Calculated properties

| formula | case | functional | remark | result |
|---|---|---|---|---|
| amorphous GaZnO_x (Ga/Zn = 2/1) | O atom (neighbours Ga at 1.89 Å (which has 4 O), Ga at 1.91 Å (4 O), Zn at 2.11 Å (4 O), Zn at 2.20 Å (4 O)), no defects, quench #2, broadening = 1 eV, energy calibrated to expt. ZnO peak | r2SCAN with half a core hole | such values missed their lab check; a learned potential made the glass | O K-edge onset energy (σ = 0.25 Mb) 532.89 eV; intensity-weighted mean energy of the O K-edge absorption (528–548 eV) 538.77 eV; O K-edge NEXAFS peak position (1st of 2) 535.0 eV; energy of the 2nd of 2 peaks in the O K-edge XANES 538.2 eV |
| beta-Ga<sub>2</sub>O<sub>3</sub> | Zr–Ca defect pair (Zr<sub>Ga</sub>–Ca<sub>Ga</sub>), charge state +1, total spin 1/2, Ga sites with CN = 6 (avg. Ga–O 2.00 Å) and CN = 6 (avg. 2.00 Å), point group ≈ C1 | PBEsol on HSE06 geometries | - | summed spin population Σρ(Ca) 0.00 electrons; summed spin population Σρ(Ga) -0.01 electrons; summed spin population Σρ(O) 1.02 electrons; summed spin population Σρ(Zr) 0.00 electrons |